First-principles data

| compound | space group | method | calculated band gap [eV] |
|---|---|---|---|
| In2AlPSb2 | I-4m2 | r²SCAN | 0.61 |
| Cs2AgYBr6 | Fm-3m | GLLB-SC | 5.47 |